DFT results

According to DFT-PBEsol, SnTiBa2O6 in No. 38 has a volume of 13.4 Å³ per atom.